trigonal Ba2BrH3 (P-3m1) by vdW-DF3-opt1 -> calculated band-gap energy 2.1 eV
cubic Cs2F6Hf (Fm-3m) by mBEEF -> calculated band-gap energy 8.4 eV
orthorhombic Na2Se3Si (Cmc21), (001) in-plane biaxial strain of +0.5% by DFT-HSE06 -> calculated band-gap energy 3.2 eV
orthorhombic N2SiZn by MS-B86bl -> calculated band-gap energy 3.5 eV
monoclinic HfTe8VZr2 (P2/m) by DFT (LDA) -> calculated band-gap energy 0.0 eV
hexagonal Co5Ir (P-62m) by WC -> calculated band-gap energy 0.0 eV
monoclinic AgCuP2Rb4 (C2/m), ordered, space group C2/m, 100% unlike pairs by revPBE0 -> calculated band-gap energy 2.6 eV
tetragonal Al4CuMnNi2 (P4/mmm) by DFT-HSE06 -> calculated band-gap energy 0.0 eV
corundum-type In2O3 (R-3c), +2.25% shear strain between [1-100] and [11-20] by DFT-r2SCAN -> calculated band-gap energy 1.8 eV [experiment: unstrained In2O3 (corundum type, R-3c): band gap 3.0 eV (approximate)]
tetragonal GeN8PbSi4 (I-4) by GFN1-xTB (tight binding) -> calculated band-gap energy 2.2 eV
tetragonal La2Pt3RhSn4 (P-4m2), at a pressure of 2 GPa by DFT-r2SCAN -> calculated band-gap energy 0.0 eV
Na2InGaTe4 (Amm2) by DFT-PBEsol -> calculated band-gap energy 0.4 eV
monoclinic Hg2Mg3Se6Sn (C2) by DFT-PBEsol -> calculated band-gap energy 0.0 eV
cubic MgTe (Fm-3m) by TPSS -> calculated band-gap energy 0.7 eV [experiment: MgTe (phase not stated): band gap 3.5 eV (approximate)]
tetragonal Ru2SnY3 (P4/mmm) by DFT (LDA) -> calculated band-gap energy 0.0 eV
triclinic C24H12Cl6 (P-1) by rVV10 -> calculated band-gap energy 1.4 eV
monoclinic BiLuO4 (P21/c) by DFT-HSE06 -> calculated band-gap energy 2.4 eV
orthorhombic Pd3Pt3ScY5 (Imm2) by HISS -> calculated band-gap energy 0.0 eV
AgNCO (P21/m), at 3 GPa by vdW-DF3-opt2 -> calculated band-gap energy 3.0 eV
tetragonal ordered Hf0.25Zr0.5Ti0.25O2 (I4/mmm) by DFT-HSE06 -> calculated band-gap energy 3.2 eV
monoclinic CoNi8Pt2 (C2/m), under biaxial strain of +1% in the (010) plane, other dimensions fixed by DFT-HSE06 -> calculated band-gap energy 0.0 eV
monoclinic Al2F10GePb (C2), in the PbGeGa2F10 lattice by DSH -> calculated band-gap energy 8.6 eV
AuFeClBr3 (P1) by r2SCANh -> calculated band-gap energy 2.0 eV
orthorhombic Co6InMn5 (Cmmm) by DFT-r2SCAN -> calculated band-gap energy 0.0 eV
C40 CrSi2 (P6222), +1.5% biaxial strain in the (0001) plane by WC -> calculated band-gap energy 0.3 eV [experiment: unstrained CrSi2 (P6222): band gap 0.3 eV (approximate)]
tetragonal GdLiMg2 (I4/mmm) by DFT-PBEsol -> calculated band-gap energy 0.0 eV
Zr9Pd11 (I4/m), at 16 GPa by DFT-PBEsol -> calculated band-gap energy 0.0 eV
trigonal Ca3CdNb2O9 (P-3m1), in the Ca3FeNb2O9 lattice by optB86b-vdW -> calculated band-gap energy 2.4 eV
AgBC4PN3 (R3m) by DFT-HSE06 -> calculated band-gap energy 5.1 eV
monoclinic NbSTe (Cm), at a pressure of 6 GPa by r2SCAN+rVV10 -> calculated band-gap energy 0.0 eV
HfZr5GaSb2 (Amm2), -3% biaxial strain in the (001) plane, other dimensions held by HISS+SOC -> calculated band-gap energy 0.0 eV
In4Se3S (P3m1) by GW (G0W0 from PBE) -> calculated band-gap energy 1.1 eV